Formula  Symmetry  System  Theory  Remark  Result
Bi1 Th1  R-3m, no. 166  -  DFT (LDA)  -  density of states within about 0.2 eV of the Fermi level 1.068 states/eV per atom; mean Fermi velocity 5.411 10⁵ m/s
Er1 I1 Se1  Pmmn, no. 59  +1% biaxial strain in the (001) plane  rVV10  not the ground state  density of states within about 0.2 eV of the Fermi level 1.708 states/eV per atom; spin polarisation near the Fermi level -82.42 %; largest spin moment on one atom 2.761 μB; energy relative to the unstrained cell 1.633 meV/atom; mean in-plane stress, positive in tension 0.656 GPa
Ga2 La1 Ni4 Y1  P-6m2, no. 187  -  HLE17  -  density of states within about 0.2 eV of the Fermi level 0.731 states/eV per atom
N5 Ti4  I4/m, no. 87  +5.4% shear strain between [110] and [001]  LAK  -  density of states within about 0.2 eV of the Fermi level 0.231 states/eV per atom
Cu2 Ga1 Te4 Zn1  I-4, no. 82  +1% uniaxial strain along [100], other dimensions held  HSEsol  -  density of states within about 0.2 eV of the Fermi level 0.393 states/eV per atom
Ag7Al  Fmmm  +1.5% shear strain between [010] and [100]  optB88-vdW  -  density of states within about 0.2 eV of the Fermi level 0.280 states/eV per atom
Al5 Co1  P-62m, no. 189  -  SCAN+rVV10  -  density of states within about 0.2 eV of the Fermi level 0.650 states/eV per atom
Al2 Ge3 Zr5  R-3m, no. 166  -  r²SCAN+D3(BJ)-ATM  -  density of states within about 0.2 eV of the Fermi level 0.451 states/eV per atom
Ir2 V1 Zn1  P4/mmm, no. 123  -  LDA (VWN)  -  density of states within about 0.2 eV of the Fermi level 0.743 states/eV per atom; mean Fermi velocity 5.067 10⁵ m/s
Si1 Ti3  Fm-3m, no. 225  -  revTPSS  -  density of states within about 0.2 eV of the Fermi level 0.853 states/eV per atom; mean Fermi velocity 2.331 10⁵ m/s; spin polarisation near the Fermi level -34.23 %; largest spin moment on one atom 0.890 μB
Rh4 Sc1 Zn1 Zr2  R-3m, no. 166  -3% biaxial strain in the (11-20) plane  DFT (PBEsol)  -  density of states within about 0.2 eV of the Fermi level 0.578 states/eV per atom; energy relative to the unstrained cell 24.50 meV/atom; mean in-plane stress, positive in tension -8.637 GPa
Ga1 Mg2 Ni1 O6  R3, no. 146  -  optB86b-vdW  doubtful: the average over energy may be far from the value at the Fermi level itself, and can even change the other way  density of states within about 0.2 eV of the Fermi level 0.569 states/eV per atom; spin polarisation near the Fermi level -74.46 %
C1 Ge2 Si5  P3m1, no. 156  at 12 GPa  DFT (LDA)  -  density of states within about 0.2 eV of the Fermi level 0.132 states/eV per atom
Ba2 Mo2 N1 O5  P4/mmm, no. 123  -  vdW-DF3-opt1  -  density of states within about 0.2 eV of the Fermi level 0.258 states/eV per atom
Co1 Ge1 Ti1  P-62m, no. 189  at 10 GPa  optB88-vdW  -  density of states within about 0.2 eV of the Fermi level 0.857 states/eV per atom; largest spin moment on one atom 0.000 μB
Al2 Co1 Sr1  Cmcm, no. 63  -  hybrid DFT (HSE06)  -  density of states within about 0.2 eV of the Fermi level 0.422 states/eV per atom
HfAlGe  Cmcm  +1.5% biaxial strain in the (001) plane, other dimensions held  DFT (r2SCAN)  -  density of states within about 0.2 eV of the Fermi level 0.402 states/eV per atom; energy relative to the unstrained cell 5.722 meV/atom; mean in-plane stress, positive in tension 3.478 GPa
Ni4 Pd5  I4/mmm, no. 139  -  DFT (PBEsol)  -  density of states within about 0.2 eV of the Fermi level 1.612 states/eV per atom; spin polarisation near the Fermi level -75.29 %; largest spin moment on one atom 0.797 μB
Fe3 Ge1 O4  I-42m, no. 121  at 6 GPa  hybrid DFT (HSE06)  not the ground state  density of states within about 0.2 eV of the Fermi level 0.143 states/eV per atom; spin polarisation near the Fermi level -100 %; largest spin moment on one atom 3.747 μB
C15 ErAl2  -  +0.8% biaxial strain in the (001) plane  DFT (PBEsol)  doubtful  density of states within about 0.2 eV of the Fermi level 2.449 states/eV per atom; spin polarisation near the Fermi level -75.80 %; energy relative to the unstrained cell 0.609 meV/atom
Ni2 Sc1 Ti1  P4/mmm, no. 123  -  hybrid DFT (HSE06)  -  density of states within about 0.2 eV of the Fermi level 0.572 states/eV per atom; mean Fermi velocity 5.647 10⁵ m/s
Np1 Pt1  Cmcm, no. 63  +1% biaxial strain in the (001) plane  optB88-vdW  -  density of states within about 0.2 eV of the Fermi level 3.413 states/eV per atom; mean Fermi velocity 1.156 10⁵ m/s; spin polarisation near the Fermi level 81.74 %; largest spin moment on one atom 3.664 μB
Nb6 Pd1 W1  I4/mmm, no. 139  -  hybrid DFT (HSE06)  -  density of states within about 0.2 eV of the Fermi level 0.553 states/eV per atom; shear modulus (Hill average) 67.87 GPa; Young's modulus (Hill average) 183.5 GPa; elastic constant C11 306.0 GPa; elastic constant C12 167.5 GPa; elastic constant C13 155.5 GPa
Pt1 Ru7  Fmm2, no. 42  -  WC  -  density of states within about 0.2 eV of the Fermi level 0.880 states/eV per atom
Co1 Ni1 Zr2  Amm2, no. 38  -  GAM  -  density of states within about 0.2 eV of the Fermi level 0.920 states/eV per atom; mean Fermi velocity 2.546 10⁵ m/s
TaPd6Zn  P4/mmm  -  DFT (r2SCAN)  -  density of states within about 0.2 eV of the Fermi level 0.359 states/eV per atom
Cd2 Ni3 Pt3  Pmmm, no. 47  no spin  hybrid DFT (HSE06)  -  density of states within about 0.2 eV of the Fermi level 0.691 states/eV per atom
ordered Ba3Mg0.5Hg0.5  I4/mmm, no. 139  -  r²SCAN+SOC  -  density of states within about 0.2 eV of the Fermi level 1.220 states/eV per atom
Nb3Cu  Cmmm  on the lattice of V3Cu  DFT (r2SCAN)  -  density of states within about 0.2 eV of the Fermi level 0.463 states/eV per atom; mean Fermi velocity 6.268 10⁵ m/s; shear modulus (Hill average) 130.5 GPa; Young's modulus (Hill average) 355.2 GPa; Poisson's ratio (Hill average) 0.361; longitudinal speed of sound in a polycrystal 7.340 km/s
Nb6GaSn  Pm-3  on the lattice of Nb6GaGe  AM05  -  density of states within about 0.2 eV of the Fermi level 1.449 states/eV per atom
Cu1 In1 La1  P6_3/mmc, no. 194  -  DFT (r2SCAN)  doubtful: the cell's symmetry or starting geometry may have kept it from a lower structure  density of states within about 0.2 eV of the Fermi level 0.939 states/eV per atom
TaMoS2Se2  R3m  -  r²SCAN+D3(BJ)  -  density of states within about 0.2 eV of the Fermi level 0.413 states/eV per atom